Simulation summary

Q: What does DFT-r2SCAN give for the Ca-Zn-Ga compound CaZn5Ga2 (Immm)?
A: The quadrupole coupling size (Ga) is 9.05 MHz and the highest NQR line (Ga) is 4.64 MHz.